Computed values

Calculations on a Si atom (bonded to H and 3 C) of intact adsorbed SiHMe3 on dried amorphous SiO2 substrate with exposed, strained silicon sites and 1.4 × 10¹⁴ free OH groups per cm² (0.69 nm⁻² coverage) with r²SCAN ΔSCF on r²SCAN+rVV10 geometries (remark: not checked against measurements; one small patch, and a learned potential made the glass; the surface is metastable, as it has a lower form; at best metastable, as a reacted form is lower) yield a core-level Si 2p3/2 binding-energy shift (relative to Si bonded to H and 3 C in gaseous SiHMe3) of 1.10 eV, an initial-state part of the Si 2p3/2 shift (relative to Si bonded to H and 3 C in gaseous SiHMe3) of 2.01 eV and a final-state (screening) part of the Si 2p3/2 shift (relative to Si bonded to H and 3 C in gaseous SiHMe3) of -0.91 eV.
With PBEsol ΔSCF on r²SCAN+rVV10 geometries, we obtain for a Si atom (bonded to 2 H and 2 N, and to O of the surface) of intact adsorbed SiH2(NEt2)2 on bare α-Al2O3(0001) (coverage 0.73 per nm²) (remark: not checked against measurements; partly dissociated, with a bond stretched by over 18%) a core-level Si 2p3/2 binding-energy shift (relative to Si bonded to 2 H and 2 N in gaseous SiH2(NEt2)2) of 0.32 eV.